Calculated properties

When intermetallic La2Pt3Pb2Bi2 [P-4m2, No. 115] is calculated with r2SCAN+rVV10, the volume per atom is 26.8 Å3/atom. We ran r2SCAN+U on FeCrO2(OH)2 [P21] and found that its volume per atom is 8.1 Å3/atom. When CoTeS8 [P1, No. 1] is calculated with GGA-PBE, the volume per atom is 27.9 Å3/atom. We ran GGA-PBE on NaMgCoF5 [Cm] and found that its volume per atom is 14.3 Å3/atom.